DFT results

amorphous indium gallium zinc oxide with an atomic ratio of In:Ga:Zn = 2:1:1, O atom (bonded to 3 In and 1 Zn; to 2 In and 1 Zn without the defect; 3.63 Å from the defect) at interstitial H (charge -1; as a hydroxyl; nearest metals In at 2.7 Å, In at 2.8 Å, In at 2.9 Å, Ga at 2.9 Å and Ga at 2.9 Å)
functional: HSE06 on r2SCAN geometries
remark: such values missed their lab check; a learned potential made the glass; metals trap two of the electrons, and in HSE06 such forms are almost never as stable as charge +1; includes a lasting rearrangement of the glass; the sign means little, as η is near 1
quadrupole coupling C_Q of ¹⁷O: 3.00 MHz

am-InGaZnO4, O atom (bonded to 1 In and 2 Ga; 2.43 Å from the defect) at an O vacancy (charge +2; the missing O was bonded to 3 In and 1 Ga; nearest metals Ga at 2.1 Å, In at 2.3 Å, In at 2.4 Å, In at 2.5 Å and Zn at 3.1 Å)
functional: DFT-r2SCAN
remark: such values missed their lab check; a learned potential made the glass; includes a lasting rearrangement of the glass
quadrupole coupling C_Q of ¹⁷O: 6.96 MHz
field-gradient asymmetry η: 0.38